Calculated properties

* gaseous Ca(allyl)2, name: bis(allyl)calcium: ωB97X-D3(BJ) minimum center–ligand bond length r(Ca–C) 2.531 angstrom, longest centre–ligand distance r_max(Ca–C) 2.569 angstrom, allyl-Ca-allyl angle 174 degrees
* gaseous Ca(allyl)⁺, singlet, cation of: (allyl)calcium: ωB97X-D3(BJ) minimum center–ligand bond length r(Ca–C) 2.400 angstrom, longest centre–ligand distance r_max(Ca–C) 2.474 angstrom
* gaseous Ca(C5Me5)2: PBE0-D3(BJ) min. d(Ca-C) (central atom–ligand) 2.589 angstrom, longest center-to-ligand Ca-C distance 2.592 angstrom, IAO partial charge of the central Ca atom 1.91 e, net atomic charge of the central calcium atom by Bader partitioning 1.47 e